1. Fm-3m TaN(100) on Fm-3m TiC(100): r2SCAN+rVV10 ideal work of separation (W_sep) 4.39 J m-2, shortest interatomic distance across the interface 2.16 angstrom, ΔΦ (TaN relative to TiC) -1.38 eV